First-principles data

[PBEsol] PNO (I212121), +0.8% uniaxial strain along [100]: energy relative to the unstrained structure = 0.228 meV/atom, σ (uniaxial, tension positive) = 0.726 GPa
[PBEsol] rhombohedral LiScSn2O6 (lithium scandium tin oxide) (#146), +2.4% uniaxial strain along [0001]: energy relative to the unstrained structure = 3.648 meV/atom, σ (uniaxial, tension positive) = 4.283 GPa
[PET-OMat-S (machine-learned potential)] BaAg2Si2 (I4/mmm), +2% biaxial strain in the (110) plane: energy relative to the unstrained structure = 5.770 meV/atom, average in-plane stress (tensile positive) = 2.076 GPa
[PBEsol] chalcopyrite copper aluminum disulfide (#122), -1.5% biaxial strain in the (110) plane: energy relative to the unstrained structure = 4.049 meV/atom, average in-plane stress (tensile positive) = -2.406 GPa
[PET-OMAD-S (machine-learned potential)] monoclinic Cu2ZnGeTe3S (#8), +2.4% uniaxial strain along [010]: energy relative to the unstrained structure = 3.011 meV/atom, σ (uniaxial, tension positive) = 1.612 GPa
[r2SCAN+D3(BJ)-ATM] orthorhombic Al2PSb (#26), +2.4% uniaxial strain along [001]: energy relative to the unstrained structure = 5.980 meV/atom, σ (uniaxial, tension positive) = 3.268 GPa
[r2SCAN] monoclinic MgPb5SSe5 (#10), +1.5% biaxial strain in the (001) plane: energy relative to the unstrained structure = 2.830 meV/atom, average in-plane stress (tensile positive) = 1.084 GPa
[BLYP] tetragonal LiO (lithium peroxide) (#136), +1.6% uniaxial strain along [100], other dimensions held: energy relative to the unstrained structure = 0.126 meV/atom, σ (uniaxial, tension positive) = 0.904 GPa
[PET-OMAD-S (machine-learned potential)] tetragonal TaNO (#109), -0.75% biaxial strain in the (001) plane: energy relative to the unstrained structure = 1.538 meV/atom, average in-plane stress (tensile positive) = -2.527 GPa
[BEEF-vdW] rhombohedral PtN2O2 (#166), +4.5% biaxial strain in the (0001) plane, other dimensions held: energy relative to the unstrained structure = 36.09 meV/atom, average in-plane stress (tensile positive) = 8.137 GPa
[LDA] α-lead(II) oxide, +3% uniaxial strain along [001], other dimensions held: energy relative to the unstrained structure = 1.255 meV/atom, σ (uniaxial, tension positive) = 0.642 GPa
[WC] Pb5SSe3Te (I4mm), -2.25% uniaxial strain along [001], other dimensions held: energy relative to the unstrained structure = 6.503 meV/atom, σ (uniaxial, tension positive) = -3.387 GPa
[rigid-ion Morse (force field)] tetragonal ZrO2 (zirconia) (#137), +3% shear strain between [100] and [001] (remark: doubtful): energy relative to the unstrained structure = 3.437 meV/atom, τ_shear = 3.326 GPa
[PET-OMat-S+D3(BJ) (machine-learned potential)] CdI2-type hafnium disulfide, +1.5% biaxial strain in the (0001) plane, other dimensions held: energy relative to the unstrained structure = 5.091 meV/atom, average in-plane stress (tensile positive) = 2.497 GPa
[PET-OMAD-S+D3(BJ) (machine-learned potential)] orthorhombic intermetallic BaCaZnBi2 (#36), +0.5% biaxial strain in the (001) plane: energy relative to the unstrained structure = 0.581 meV/atom, average in-plane stress (tensile positive) = 0.581 GPa
[HSE06] trigonal In4Al2PSb5 (#156), +1.5% biaxial strain in the (0001) plane: energy relative to the unstrained structure = 4.570 meV/atom, average in-plane stress (tensile positive) = 1.523 GPa
[PET-MAD-S 1.6 (machine-learned potential)] cubic InAl3As4 (indium aluminum arsenide) (#215), +1.6% uniaxial strain along [001]: energy relative to the unstrained structure = 1.372 meV/atom, σ (uniaxial, tension positive) = 1.095 GPa
[PBEsol] rock-salt gallium telluride (#225), +6.75% shear strain between [001] and [110] (remark: doubtful): energy relative to the unstrained structure = 6.971 meV/atom
[PBEsol+D3(BJ)] Sr2AgAuO4 (C2/m), +0.5% biaxial strain in the (100) plane: energy relative to the unstrained structure = 0.204 meV/atom, average in-plane stress (tensile positive) = 0.676 GPa
[optB88-vdW] WMo2Se2Te4 (P3m1), -1% biaxial strain in the (0001) plane: energy relative to the unstrained structure = 2.650 meV/atom, average in-plane stress (tensile positive) = -1.660 GPa
[GFN1-xTB (tight binding)] rhombohedral GeBi2Te4 (#166), +1.5% uniaxial strain along [1-100]: energy relative to the unstrained structure = 0.813 meV/atom, σ (uniaxial, tension positive) = 0.600 GPa
[PET-OMAD-S (machine-learned potential)] hexagonal FeB (iron monoboride) (#187), +1.5% biaxial strain in the (11-20) plane: energy relative to the unstrained structure = 5.085 meV/atom, average in-plane stress (tensile positive) = 7.149 GPa
[OFR2] rock-salt MgSe (Fm-3m), -3% uniaxial strain along [111]: energy relative to the unstrained structure = 6.557 meV/atom, σ (uniaxial, tension positive) = -3.447 GPa
[GFN1-xTB (tight binding)] wurtzite beryllium telluride, +1.5% biaxial strain in the (11-20) plane: energy relative to the unstrained structure = 5.898 meV/atom, average in-plane stress (tensile positive) = 2.887 GPa